When Va(Zn)[0] (5-fold site) in Au4 Ba2 Ga1 Zn3 (space group No. 115) (30-atom host supercell, chemical potentials taken from the elemental phases) is calculated with r2SCAN, the E_form is 0.59 eV.